| Compound | Symmetry | Case | Method | DOS within ~0.2 eV of EF [states/eV per atom] |
|---|---|---|---|---|
| HfW2CrN2 | No. 99 | lattice fixed to that of TiW2CrN2 | r²SCAN+rVV10 | 0.300 |